First-principles data

1. Cs2P2S6 (Immm): r2SCAN+rVV10 mean on site force constant (Cs) 32 N/m, mean on site force constant (P) 380 N/m, mean on site force constant (S) 152 N/m
2. La3CuO2S3 (Pnma): r2SCAN mean on site force constant (La) 157 N/m, mean on site force constant (Cu) 61 N/m, mean on site force constant (O) 131 N/m, mean on site force constant (S) 98 N/m
3. CrPSe2S2 (C2/m): r2SCAN+rVV10 mean on site force constant (Cr) 184 N/m, mean on site force constant (P) 321 N/m, mean on site force constant (Se) 143 N/m, mean on site force constant (S) 158 N/m
4. Sr3Ga3Ge2NbO14 (P321): r2SCAN mean on site force constant (Sr) 107 N/m, mean on site force constant (Ga) 354 N/m, mean on site force constant (Ge) 606 N/m, mean on site force constant (Nb) 451 N/m, mean on site force constant (O) 240 N/m
5. MnCr2TeO8 (Cmmm): r2SCAN+U mean on site force constant (Mn) 423 N/m, mean on site force constant (Cr) 358 N/m, mean on site force constant (Te) 688 N/m, mean on site force constant (O) 259 N/m
6. LiCrCl4 (Imma): r2SCAN+U mean on site force constant (Li) 30 N/m, mean on site force constant (Cr) 219 N/m, mean on site force constant (Cl) 89 N/m
7. TcBr3 (Pmmn): r2SCAN+rVV10 mean on site force constant (Tc) 248 N/m, mean on site force constant (Br) 96 N/m
8. CuAlF6 (R-3): r2SCAN mean on site force constant (Cu) 393 N/m, mean on site force constant (Al) 340 N/m, mean on site force constant (F) 161 N/m
9. ErB2C2 (P4/mbm): r2SCAN mean on site force constant (Er) 150 N/m, mean on site force constant (B) 391 N/m, mean on site force constant (C) 426 N/m
10. YTe3 (Cmcm): r2SCAN+rVV10 mean on site force constant (Y) 84 N/m, mean on site force constant (Te) 81 N/m
11. Zn(NO3)2 (R-3): r2SCAN mean on site force constant (Zn) 114 N/m, mean on site force constant (N) 949 N/m, mean on site force constant (O) 397 N/m
12. CuMgO2 (Cmme): r2SCAN mean on site force constant (Cu) 211 N/m, mean on site force constant (Mg) 158 N/m, mean on site force constant (O) 171 N/m
13. PtSe2 (R-3m): r2SCAN+rVV10 mean on site force constant (Pt) 302 N/m, mean on site force constant (Se) 156 N/m
14. La3NS3 (Pnma): r2SCAN mean on site force constant (La) 139 N/m, mean on site force constant (N) 137 N/m, mean on site force constant (S) 84 N/m
15. La3Te4 (I-43d): r2SCAN+rVV10 mean on site force constant (La) 68 N/m, mean on site force constant (Te) 78 N/m
16. RbBa4Sb3O (I4/mcm): r2SCAN+rVV10 mean on site force constant (Rb) 35 N/m, mean on site force constant (Ba) 66 N/m, mean on site force constant (Sb) 66 N/m, mean on site force constant (O) 73 N/m
17. NbS2F2 (P-1): r2SCAN+rVV10 mean on site force constant (Nb) 450 N/m, mean on site force constant (S) 209 N/m, mean on site force constant (F) 130 N/m
18. CaP3 (P-1): r2SCAN mean on site force constant (Ca) 72 N/m, mean on site force constant (P) 175 N/m
19. RbBe2(BO3)F2 (R-3c): r2SCAN mean on site force constant (Rb) 38 N/m, mean on site force constant (Be) 289 N/m, mean on site force constant (B) 685 N/m, mean on site force constant (O) 420 N/m, mean on site force constant (F) 126 N/m
20. Ge2ON2 (Cmc21): r2SCAN mean on site force constant (Ge) 517 N/m, mean on site force constant (O) 287 N/m, mean on site force constant (N) 390 N/m
21. NaGe2N3 (Cmc21): r2SCAN mean on site force constant (Na) 67 N/m, mean on site force constant (Ge) 455 N/m, mean on site force constant (N) 325 N/m
22. Mg2Al17 (R-3m): r2SCAN mean on site force constant (Mg) 27 N/m, mean on site force constant (Al) 88 N/m
23. Na4Sn2Si3O12 (R-3c): r2SCAN mean on site force constant (Na) 44 N/m, mean on site force constant (Sn) 475 N/m, mean on site force constant (Si) 744 N/m, mean on site force constant (O) 302 N/m
24. Ag2PO4 (I4/mmm): r2SCAN mean on site force constant (Ag) 107 N/m, mean on site force constant (P) 842 N/m, mean on site force constant (O) 291 N/m